DFT results

Task: estimate the LAK on r2SCAN geometries result for an O atom (of a hydroxyl; neighbours Zn at 2.04 Å (which has 5 O), Zn at 2.10 Å (4 O), Zn at 2.15 Å (4 O), In at 2.63 Å (4 O); H at 0.988 Å; 0.99 Å from the defect) at interstitial H (charge -1; as a hydroxyl; nearest metals Zn at 2.3 Å, Zn at 2.4 Å, Zn at 2.5 Å, Zn at 2.5 Å and Zn at 2.5 Å) in indium zinc oxide (amorphous, 1 In per 3 Zn) (remark: such values missed their lab check; a learned potential made the glass; it may ionize in a larger cell; metals trap two of the electrons, and in HSE06 such forms are almost never as stable as charge +1).
Answer: C_Q (e²qQ/h) of ¹⁷O -5.13 MHz and asymmetry parameter η of the electric field gradient tensor 0.21

Q: What does r2SCAN meta-GGA give for an O atom (bonded to 4 Zn; 3.89 Å from the defect) at an O vacancy holding one H (charge -1; as H on metal; the missing O was bonded to 1 Ga and 3 Zn; nearest metals Zn at 1.8 Å, Zn at 1.9 Å, Zn at 1.9 Å, Ga at 2.3 Å and Zn at 3.2 Å) in gallium zinc oxide (amorphous, 1 Ga per 2 Zn) (remark: such values missed their lab check; a learned potential made the glass; metals trap two of the electrons, and in HSE06 such forms are almost never as stable as charge +1)?
A: The C_Q (e²qQ/h) of ¹⁷O is 2.35 MHz and the asymmetry parameter η of the electric field gradient tensor is 0.67.

Q: What does r2SCAN meta-GGA give for an O atom (bonded to 2 In and 2 Ga; to 1 In and 2 Ga without the defect; 2.98 Å from the defect) at an O vacancy holding one H (charge +1; as H on metal; the missing O was bonded to 1 In and 2 Zn; nearest metals Zn at 1.9 Å, Zn at 1.9 Å, In at 2.8 Å, Ga at 3.2 Å and Ga at 3.4 Å) in amorphous In-Ga-Zn-O (In:Ga:Zn = 1:1:2) (remark: such values missed their lab check; a learned potential made the glass)?
A: The C_Q (e²qQ/h) of ¹⁷O is -3.30 MHz and the asymmetry parameter η of the electric field gradient tensor is 0.46.

Q: What does r2SCAN meta-GGA give for an O atom (bonded to 2 In and 2 Zn; 3.93 Å from the defect) at interstitial H (charge -1; as a hydroxyl; nearest metals Ga at 2.3 Å, Ga at 2.3 Å, Zn at 2.8 Å, Zn at 3.0 Å and In at 3.0 Å) in amorphous In-Ga-Zn oxide (In:Ga:Zn = 1:2:1) (remark: such values missed their lab check; a learned potential made the glass; metals trap two of the electrons, and in HSE06 such forms are almost never as stable as charge +1; includes a lasting rearrangement of the glass)?
A: The C_Q (e²qQ/h) of ¹⁷O is 2.44 MHz and the asymmetry parameter η of the electric field gradient tensor is 0.50.

Task: estimate the HSE06 on r2SCAN geometries result for an O atom (neighbours In at 2.02 Å (which has 5 O), In at 2.13 Å (6 O), In at 2.16 Å (5 O), In at 2.51 Å (5 O); 2.73 Å from the defect) at an O vacancy holding one H (charge +1; as H on metal; the missing O was bonded to 2 In, 1 Ga and 1 Zn; nearest metals Ga at 1.8 Å, Zn at 2.1 Å, In at 2.2 Å, In at 2.5 Å and In at 3.4 Å) in amorphous In-Ga-Zn-O (In:Ga:Zn = 3:2:1) (remark: such values missed their lab check; a learned potential made the glass).
Answer: C_Q (e²qQ/h) of ¹⁷O 2.98 MHz and asymmetry parameter η of the electric field gradient tensor 0.58

Q: What does LAK on r2SCAN geometries give for an O atom (bonded to 1 In, 1 Ga and 2 Zn; 3.47 Å from the defect) (the lower in coupling of 2 such) at an O vacancy with one H 3.6 Å away (charge -1; as H on metal; the missing O was bonded to 4 Zn; the metals nearest to the vacant site are Zn at 1.6 Å, In at 1.6 Å, Zn at 1.9 Å, Zn at 3.3 Å and Zn at 3.5 Å) in amorphous In-Ga-Zn-O (In:Ga:Zn = 1:3:6) (remark: such values missed their lab check; a learned potential made the glass; metals trap two of the electrons, and in HSE06 such forms are almost never as stable as charge +1; the sign means little, as η is near 1)?
A: The C_Q (e²qQ/h) of ¹⁷O is -2.76 MHz.

Task: estimate the HSE06 on r2SCAN geometries result for an O atom (bonded to 2 Ga and 1 Zn; 2.79 Å from the defect) at an O vacancy (charge +2; the missing O was bonded to 2 Ga and 1 Zn; nearest metals Zn at 2.1 Å, Ga at 2.4 Å, Ga at 2.6 Å, Ga at 2.9 Å and Ga at 3.2 Å) in gallium zinc oxide (amorphous, 5 Ga per 1 Zn) (remark: such values missed their lab check; a learned potential made the glass).
Answer: C_Q (e²qQ/h) of ¹⁷O 5.68 MHz

Task: estimate the LAK on r2SCAN geometries result for an O atom (bonded to 1 In and 2 Ga; 2.69 Å from the defect) at interstitial H (charge +1; as a hydroxyl; nearest metals Ga at 2.4 Å, In at 2.8 Å, Ga at 2.8 Å, Ga at 3.0 Å and In at 3.1 Å) in amorphous In-Ga-Zn-O (In:Ga:Zn = 1:4:1) (remark: such values missed their lab check; a learned potential made the glass).
Answer: C_Q (e²qQ/h) of ¹⁷O -4.26 MHz

Q: What does LAK on r2SCAN geometries give for an O atom (bonded to 3 In and 1 Zn; 3.79 Å from the defect) at interstitial H (charge +1; as a hydroxyl; nearest metals Zn at 2.3 Å, Ga at 2.5 Å, Ga at 2.6 Å, In at 2.6 Å and In at 2.9 Å) in amorphous In-Ga-Zn-O (In:Ga:Zn = 2:1:3) (remark: such values missed their lab check; a learned potential made the glass)?
A: The C_Q (e²qQ/h) of ¹⁷O is 2.06 MHz.

Q: What does HSE06 on r2SCAN geometries give for an O atom (bonded to 2 In and 2 Zn at 2.03 to 2.44 Å) in amorphous In-Ga-Zn-O (In:Ga:Zn = 5:1:6) (sample 7, generated by quenching, no defect introduced) (remark: such values missed their lab check; a learned potential made the glass)?
A: The C_Q (e²qQ/h) of ¹⁷O is -2.64 MHz.

Q: What does HSE06 on r2SCAN geometries give for an O atom (bonded to 1 Ga and 3 Zn; 3.02 Å from the defect) at an O vacancy holding one H (charge -1; as H on metal; the missing O was bonded to 2 Ga and 2 Zn; nearest metals Ga at 1.8 Å, Zn at 2.2 Å, Ga at 2.4 Å, Zn at 3.3 Å and Ga at 3.6 Å) in amorphous In-Ga-Zn oxide (In:Ga:Zn = 1:3:2) (remark: such values missed their lab check; a learned potential made the glass; metals trap two of the electrons, and in HSE06 such forms are almost never as stable as charge +1)?
A: The C_Q (e²qQ/h) of ¹⁷O is 2.54 MHz.

Q: What does LAK on r2SCAN geometries give for an O atom (bonded to 3 In; 2.05 Å from the defect) at interstitial H (charge -1; as a hydroxyl; nearest metals In at 2.5 Å, In at 2.6 Å, In at 2.7 Å, In at 2.9 Å and In at 3.0 Å) in In₂O₃ in the amorphous phase (remark: such values missed their lab check; a learned potential made the glass; it may ionize in a larger cell; metals trap two of the electrons, and in HSE06 such forms are almost never as stable as charge +1)?
A: The C_Q (e²qQ/h) of ¹⁷O is 3.05 MHz.

Task: estimate the r2SCAN meta-GGA result for an O atom (bonded to 4 In; 3.99 Å from the defect) at interstitial H (charge +1; as a hydroxyl; nearest metals Zn at 2.4 Å, Ga at 2.5 Å, In at 2.6 Å, In at 2.8 Å and In at 2.9 Å) in amorphous In-Ga-Zn-O (In:Ga:Zn = 4:1:1) (remark: such values missed their lab check; a learned potential made the glass).
Answer: C_Q (e²qQ/h) of ¹⁷O 2.12 MHz and asymmetry parameter η of the electric field gradient tensor 0.80

Task: estimate the LAK on r2SCAN geometries result for an O atom (bonded to 1 In and 2 Ga; 2.99 Å from the defect) at an O vacancy (charge 0; the missing O was bonded to 3 Ga; nearest metals Ga at 1.4 Å, Ga at 1.9 Å, Ga at 2.3 Å, In at 3.4 Å and Ga at 3.7 Å) in amorphous In-Ga oxide (In:Ga = 1:1) (remark: such values missed their lab check; a learned potential made the glass).
Answer: C_Q (e²qQ/h) of ¹⁷O 4.48 MHz

Q: What does LAK on r2SCAN geometries give for an O atom (bonded to 2 In and 2 Zn; 3.68 Å from the defect) (the lower in coupling of 2 such) at interstitial H (charge -1; as a hydroxyl; nearest metals Zn at 2.5 Å, Zn at 2.8 Å, In at 2.8 Å, In at 2.8 Å and Zn at 2.8 Å) in amorphous In-Ga-Zn oxide (In:Ga:Zn = 5:1:3) (remark: such values missed their lab check; a learned potential made the glass; it may ionize in a larger cell; metals trap two of the electrons, and in HSE06 such forms are almost never as stable as charge +1; includes a lasting rearrangement of the glass; the sign means little, as η is near 1)?
A: The C_Q (e²qQ/h) of ¹⁷O is -2.58 MHz.

Q: What does LAK on r2SCAN geometries give for an O atom (bonded to 2 In, 1 Ga and 1 Zn; to 3 In and 1 Ga without the defect; 3.30 Å from the defect) at an O vacancy with one H 3.2 Å away (charge -1; as H on metal; the missing O was bonded to 1 In, 1 Ga and 2 Zn; the metals nearest to the vacant site are Ga at 1.5 Å, In at 1.9 Å, Zn at 2.2 Å, In at 3.0 Å and In at 3.6 Å) in amorphous In-Ga-Zn-O (In:Ga:Zn = 2:1:2) (remark: such values missed their lab check; a learned potential made the glass; metals trap two of the electrons, and in HSE06 such forms are almost never as stable as charge +1)?
A: The C_Q (e²qQ/h) of ¹⁷O is 3.65 MHz.

Q: What does LAK on r2SCAN geometries give for an O atom (bonded to 2 Ga and 2 Zn; 3.76 Å from the defect) at interstitial H (charge +1; as a hydroxyl; nearest metals Zn at 2.2 Å, Ga at 2.3 Å, Zn at 2.4 Å, Zn at 2.6 Å and Ga at 2.6 Å) in gallium zinc oxide (amorphous, 1 Ga per 1 Zn) (remark: such values missed their lab check; a learned potential made the glass)?
A: The C_Q (e²qQ/h) of ¹⁷O is 2.32 MHz.

Q: What does r2SCAN meta-GGA give for an O atom (bonded to 2 Ga and 1 Zn; 3.32 Å from the defect) at an O vacancy holding two H (charge +2; as one H on metal and a hydroxyl; the missing O was bonded to 2 Ga and 2 Zn; nearest metals Ga at 1.7 Å, Ga at 2.3 Å, Zn at 2.4 Å, Zn at 2.5 Å and Ga at 3.5 Å) in gallium zinc oxide (amorphous, 2 Ga per 1 Zn) (remark: such values missed their lab check; a learned potential made the glass)?
A: The C_Q (e²qQ/h) of ¹⁷O is 5.65 MHz and the asymmetry parameter η of the electric field gradient tensor is 0.57.

Task: estimate the r2SCAN meta-GGA result for an O atom (bonded to 1 In and 2 Ga at 1.83 to 2.19 Å) in amorphous In-Ga-Zn-O (In:Ga:Zn = 2:3:1) (sample 8, generated by quenching, no defect introduced) (remark: such values missed their lab check; a learned potential made the glass).
Answer: C_Q (e²qQ/h) of ¹⁷O 5.22 MHz and asymmetry parameter η of the electric field gradient tensor 0.29

Task: estimate the LAK on r2SCAN geometries result for an O atom (bonded to 3 Ga; 3.77 Å from the defect) at an O vacancy holding one H (charge +1; as H on metal; the missing O was bonded to 3 Ga; nearest metals Ga at 1.9 Å, Ga at 2.2 Å, Ga at 2.5 Å, Ga at 3.4 Å and Ga at 3.4 Å) in indium gallium oxide (amorphous, 1 In per 5 Ga) (remark: such values missed their lab check; a learned potential made the glass; includes a lasting rearrangement of the glass).
Answer: C_Q (e²qQ/h) of ¹⁷O 4.98 MHz

Task: estimate the LAK on r2SCAN geometries result for an O atom (bonded to 4 Zn; 3.74 Å from the defect) (the higher in coupling of 2 such) at an O vacancy (charge 0; the missing O was bonded to 4 Zn; nearest metals Zn at 1.5 Å, Zn at 1.5 Å, Zn at 1.9 Å, Zn at 2.4 Å and Zn at 3.4 Å) in gallium zinc oxide (amorphous, 1 Ga per 5 Zn) (remark: such values missed their lab check; a learned potential made the glass; the sign means little, as η is near 1).
Answer: C_Q (e²qQ/h) of ¹⁷O 0.76 MHz

Task: estimate the HSE06 on r2SCAN geometries result for an O atom (bonded to 2 In and 2 Zn; to 1 In and 2 Zn without the defect; 3.86 Å from the defect) at an O vacancy holding two H (charge +2; as one H on metal and a hydroxyl; the missing O was bonded to 3 In; nearest metals In at 1.9 Å, In at 2.3 Å, In at 2.7 Å, Zn at 3.3 Å and Zn at 3.4 Å) in amorphous In-Zn oxide (In:Zn = 1:1) (remark: such values missed their lab check; a learned potential made the glass; includes a lasting rearrangement of the glass; the sign means little, as η is near 1).
Answer: C_Q (e²qQ/h) of ¹⁷O 2.51 MHz

Task: estimate the r2SCAN meta-GGA result for an O atom (bonded to 3 In and 1 Ga; 2.91 Å from the defect) at an O vacancy with one H 4.0 Å away (charge -1; as H on metal; the missing O was bonded to 2 In and 1 Ga; the metals nearest to the vacant site are Zn at 1.7 Å, In at 2.0 Å, In at 2.5 Å, Zn at 3.0 Å and Ga at 3.5 Å) in amorphous InGaZnO₄ quenched at 270 K/ps (remark: such values missed their lab check; a learned potential made the glass; it may ionize in a larger cell; metals trap two of the electrons, and in HSE06 such forms are almost never as stable as charge +1).
Answer: C_Q (e²qQ/h) of ¹⁷O 2.07 MHz and asymmetry parameter η of the electric field gradient tensor 0.39

Task: estimate the LAK on r2SCAN geometries result for an O atom (bonded to 2 In and 2 Zn; 3.89 Å from the defect) at an O vacancy (charge 0; the missing O was bonded to 3 In and 1 Zn; nearest metals In at 1.6 Å, In at 2.1 Å, In at 2.4 Å, Zn at 2.7 Å and In at 3.7 Å) in indium zinc oxide (amorphous, 2 In per 1 Zn) (remark: such values missed their lab check; a learned potential made the glass; it may ionize in a larger cell).
Answer: C_Q (e²qQ/h) of ¹⁷O -1.03 MHz

Task: estimate the r2SCAN meta-GGA result for an O atom (bonded to 3 In and 1 Zn; 2.75 Å from the defect) at an O vacancy (charge +2; the missing O was bonded to 2 In and 1 Zn; nearest metals Zn at 2.3 Å, In at 2.3 Å, In at 2.5 Å, Zn at 3.0 Å and Zn at 3.1 Å) in indium zinc oxide (amorphous, 5 In per 1 Zn) (remark: such values missed their lab check; a learned potential made the glass).
Answer: C_Q (e²qQ/h) of ¹⁷O 2.58 MHz and asymmetry parameter η of the electric field gradient tensor 0.86

Task: estimate the HSE06 on r2SCAN geometries result for an O atom (bonded to 3 In and 1 Ga at 1.89 to 2.46 Å) in amorphous In-Ga oxide (In:Ga = 2:1) (defect-free, quenched sample 5) (remark: such values missed their lab check; a learned potential made the glass).
Answer: C_Q (e²qQ/h) of ¹⁷O 1.44 MHz

Task: estimate the HSE06 on r2SCAN geometries result for an O atom (bonded to 1 In and 3 Ga; 2.68 Å from the defect) at interstitial H (charge -1; as a hydroxyl; nearest metals Ga at 2.4 Å, Ga at 2.4 Å, Ga at 2.5 Å, Ga at 2.7 Å and In at 2.9 Å) in indium gallium oxide (amorphous, 1 In per 2 Ga) (remark: such values missed their lab check; a learned potential made the glass; metals trap two of the electrons, and in HSE06 such forms are almost never as stable as charge +1; includes a lasting rearrangement of the glass).
Answer: C_Q (e²qQ/h) of ¹⁷O -1.85 MHz

Task: estimate the HSE06 on r2SCAN geometries result for an O atom (bonded to 3 Ga at 1.79 to 1.99 Å) (the lower in coupling of 2 such) in Ga₂O₃ in the amorphous phase (sample 6, generated by quenching, no defect introduced) (remark: such values missed their lab check; a learned potential made the glass).
Answer: C_Q (e²qQ/h) of ¹⁷O 5.06 MHz

Q: What does HSE06 on r2SCAN geometries give for an O atom (bonded to 4 In at 2.14 to 2.35 Å) in amorphous In-Ga oxide (In:Ga = 3:1) (defect-free, quenched sample 5) (remark: such values missed their lab check; a learned potential made the glass)?
A: The C_Q (e²qQ/h) of ¹⁷O is 2.21 MHz.